Simulation summary

| Crystal | Symmetry | Functional | Result | observed |
|---|---|---|---|---|
| triclinic CdZn(SeCN)₄ | P1 | DFT-r2SCAN | electronic permittivity 3.10; lowest optical vibration at Γ 25 cm⁻¹; highest vibration at Γ, with the longitudinal shift 2191 cm⁻¹ | - |
| orthorhombic LiBO₂ | Pca2₁ | DFT-r2SCAN | electronic permittivity 2.59; lowest optical vibration at Γ 118 cm⁻¹; highest vibration at Γ, with the longitudinal shift 1608 cm⁻¹ | - |
| rhombohedral Na₂ScIO₆ | R-3 | DFT-r2SCAN | electronic permittivity 3.62; lowest optical vibration at Γ 73 cm⁻¹; highest vibration at Γ, with the longitudinal shift 840 cm⁻¹; mean frequency of the polar vibrations 134 cm⁻¹ | - |
| hexagonal Ca₃Co(CN)₃ | P6₃/m | DFT-r2SCAN | electronic permittivity 5.79; lowest optical vibration at Γ 58 cm⁻¹; highest vibration at Γ, with the longitudinal shift 1799 cm⁻¹ | - |
| orthorhombic KGe₂SiP₃ | Pmc2₁ | DFT-r2SCAN | electronic permittivity 7.15 | - |
| spinel-type Li₂MoO₄ | - | DFT-r2SCAN | electronic permittivity 3.30; lowest optical vibration at Γ 128 cm⁻¹; highest vibration at Γ, with the longitudinal shift 923 cm⁻¹ | - |
| monoclinic MgBe₂Cl₆ | C2 | DFT-r2SCAN | electronic permittivity 2.80 | - |
| monoclinic Ca₂Ti₃O₈ | C2/m | DFT-r2SCAN | electronic permittivity 4.45; lowest optical vibration at Γ 82 cm⁻¹; highest vibration at Γ, with the longitudinal shift 756 cm⁻¹; lowest polar vibration 122 cm⁻¹; static birefringence 4.77 | - |
| FrLaO2 | R3m | DFT-HSE06 | electronic permittivity 3.83; lowest optical vibration 34 cm⁻¹; top vibration frequency 440 cm⁻¹ | - |
| orthorhombic CsYCdSe₃ | Cmcm | DFT-r2SCAN | electronic permittivity 5.09 | - |
| monoclinic K₂Si₄O₉ | C2 | DFT-r2SCAN | electronic permittivity 2.19; lowest optical vibration 2 cm⁻¹; highest vibration at Γ, with the longitudinal shift 1281 cm⁻¹ | - |
| rhombohedral SnP₂O₇ | R-3 | DFT-r2SCAN | electronic permittivity 2.58 | - |
| CsAuS | Cmcm | DFT-r2SCAN | electronic permittivity 4.10; lowest optical vibration at Γ 27 cm⁻¹; highest vibration at Γ, with the longitudinal shift 342 cm⁻¹ | - |
| NaCl-type CuCl | - | DFT-r2SCAN | electronic permittivity 5.87; lowest optical vibration 40 cm⁻¹; highest vibration at Γ, with the longitudinal shift 152 cm⁻¹; frequency of Cu in step with its own copies 56 cm⁻¹ | CuCl (F-43m): electronic permittivity 3.57 (square of refractive index) |
| rhombohedral CaHf(BO₃)₂ | R-3 | DFT-r2SCAN | electronic permittivity 3.20; lowest optical vibration at Γ 154 cm⁻¹; highest vibration at Γ, with the longitudinal shift 1398 cm⁻¹ | - |
| Sr3LuAlO6 | R-3c | DFT-r2SCAN | electronic permittivity 3.65; lowest optical vibration at Γ 95 cm⁻¹; highest vibration at Γ, with the longitudinal shift 640 cm⁻¹ | - |